InGa6P7 in Imm2, +2.4% biaxial strain in the (001) plane; B1WC; theoretical E<sub>gap</sub>: 1.9 eV